DFT results

Formula & Space group & Case & Functional & Result & experiment \\
\hline
Ca$_{2}$O$_{4}$Sn & Pbam, no. 55 & As$_{O}$ defect (4-fold site), substituted fraction x = 1/16 & HSE06+SOC & computed max. energy gap near E$_{F}$ 1.224 eV; computed electronic gap between occupied and empty levels 1.224 eV; total spin moment m$_{s}$ of the cell 0.988 Bohr magnetons; maximum local spin moment 0.385 Bohr magnetons; largest single-atom μ$_{orb}$ (magnitude) 0.026 Bohr magnetons & undoped Ca2O4Sn (Pbam): band gap = 5.05 eV \\
Cd$_{2}$Hg$_{2}$Se$_{3}$Te & P3m1, no. 156 & - & hybrid DFT (HSE06) & computed max. energy gap near E$_{F}$ 0.285 eV; computed electronic gap between occupied and empty levels 0.285 eV & - \\